DFT results

an isolated pair of neutral Rb and Re atoms (lowest electronic state found, positive if the Re end is positive) was studied in scalar-relativistic r2SCAN, where its permanent dipole moment (PDM) at R = 0.35 Å equals -2.25 D, its permanent dipole moment (PDM) at R = 0.4 Å equals -0.96 D, its permanent dipole moment (PDM) at R = 0.45 Å equals 0.13 D, its permanent dipole moment (PDM) at R = 0.5 Å equals -2.48 D, its permanent dipole moment (PDM) at R = 0.6 Å equals -2.19 D and its permanent dipole moment (PDM) at R = 0.7 Å equals -1.76 D. Ni in fcc Cu: grain-boundary diffusion, Σ9 (221)[1-10] symmetric tilt was studied in RPBE (remark: the same calculation in r2SCAN missed its lab check), where its vacancy-mediated migration barrier of substitutional Ni on Cu sites along [1-10], as an Ni–vacancy pair equals 0.43 eV, its vacancy-mediated migration barrier of substitutional Ni on Cu sites along [11-4], as an Ni–vacancy pair equals 0.43 eV, its Em of the Ni interstitial/interstitialcy along [1-10] equals 0.36 eV and its Em of the Ni interstitial/interstitialcy along [11-4] equals 0.45 eV. decomposition of surface-bound Ir(PF3) to Ir* and PF3* on Al/Ir-terminated IrAl (110) was studied in harmonic transition-state theory on r2SCAN+rVV10//rev-vdW-DF2 (remark: the same calculation in rev-vdW-DF2 missed its lab check on barriers; no saddle, as the path falls straight to the products), where its log10 of the forward rate coefficient in s⁻¹ at 200 °C equals 0.0, its log10 of the forward rate coefficient in s⁻¹ at 300 °C equals 2.2, its log10 of the forward rate coefficient in s⁻¹ at 400 °C equals 3.6 and its log10 of the backward rate constant in site⁻¹ s⁻¹ at 300 °C and unit coverages equals 2.0. loss of one H from BHOC(CF3)(CHC(CF3)(O))* to form BOC(CF3)(CHC(CF3)(O))* and H* on rhodium (211) was studied in harmonic transition-state theory on RPBE//rev-vdW-DF2, where its log10 of the forward rate coefficient in s⁻¹ at 200 °C equals 12.2, its log10 of the forward rate coefficient in s⁻¹ at 300 °C equals 12.4, its log10 of the forward rate coefficient in s⁻¹ at 400 °C equals 12.5 and its log10 of the backward rate constant in site⁻¹ s⁻¹ at 300 °C and unit coverages equals 7.7. Within harmonic transition-state theory on RPBE//rev-vdW-DF2, MoO2Cl2* + Si* → MoO2Cl* + SiCl* on Si-terminated Mo5Si3(110) (remark: a lower minimum lies just before the saddle) is found to have a log10 of the forward rate coefficient in s⁻¹ per surface site at 200 °C, for unit coverages of the reactants of 12.8, a log10 of the forward rate coefficient in s⁻¹ per surface site at 300 °C, for unit coverages of the reactants of 13.0 and a log10 of the forward rate coefficient in s⁻¹ per surface site at 400 °C, for unit coverages of the reactants of 13.1. N_O in cubic yttrium oxide (charge +2, spin 1/2, about C1 symmetry, nucleus: Y with 6 O at 2.16 to 2.56 Å, 3.43 Å from the atom with the most spin, mean of 2 alike) was studied in r2SCAN on HSE06 geometries (remark: the isotropic part lacks core polarization), where its isotropic hyperfine constant a of yttrium-89 equals -5.40 MHz and its ⁸⁹Y dipolar hyperfine coupling constant T (A∥ = A_iso + 2T) equals -0.90 MHz. Within r2SCAN+rVV10, Hf(NEtMe)4 adsorbed on α-cristobalite SiO2(101) with 4.9 single silanols per nm² (molecularly adsorbed at 0.61 per nm²) (remark: at best metastable, as a reacted form is lower in r2SCAN+rVV10) is found to have a Q_Bader(adsorbate), net of 0.13 e and a ΔE_vac on adsorption of -0.51 eV. a single W adatom on Si-substituted Mo(110) (Si in 1/4 of the top layer) was studied in RPBE (remark: not checked against measurements; the added element's arrangement is assumed), where its Ed (hopping, easiest direction) equals 0.974 eV and its exchange diffusion barrier with a surface atom equals 0.676 eV. Within PBE0-D3(BJ)//ωB97X-D3(BJ), gaseous H2CS (name: thioformaldehyde) is found to have a vertical ionization potential of 9.24 eV and an AIE of 9.20 eV. Within LC-ωPBE-D3(BJ)/SMD//B3LYP-D4, the aqueous oxidation of the Si-Si bond of SiH2(OH)-SiH2BH3⁻ (a cluster model of boron-doped silicon) by H2O2 (3 further explicit waters, etchant at 1 mol/L, multistep oxidation) (remark: this method missed its lab check) is found to have a Gibbs free energy of association of the separated reactants into the reactant complex at 25 °C of 24.5 kJ/mol, a ΔG‡(TS1) relative to separated reactants (Si–O formation + 3 H transfers, 25 °C) of 106.1 kJ/mol, a ΔG(INT) vs. separated reactants (adduct, 25 °C) of 105.3 kJ/mol, a Gibbs free energy of TS2 (Si–O bond formation, Si–Si and O–O bond cleavage, 3 H transfers) relative to the separated reactants at 25 °C of 146.0 kJ/mol and a relative free energy of the product complex (PC) at 25 °C, with the sum of the isolated reactants set to zero of -504.1 kJ/mol. the gas-phase ion-pair formation e⁻ + MoMeCl5 → MoMeCl4⁺ (rearranged) + Cl⁻ + e⁻ was studied in B2GP-PLYP-D3(BJ)//ωB97X-D3(BJ) (remark: not checked against measurements), where its thermochemical threshold at 0 K equals 6.23 eV. Within HSE06 ΔSCF on r2SCAN+rVV10 geometries, a surface O atom (bonded to 3 Ti; 1.4 Å below the surface's top heavy atom; one of 6 alike) of pristine (101) facet of anatase TiO2 is found to have an O 1s CEBE (vs. vacuum, calibrated to one measured line) of 535.72 eV and an O 1s chemical shift referenced to the substrate's own O 1s line of 0.07 eV.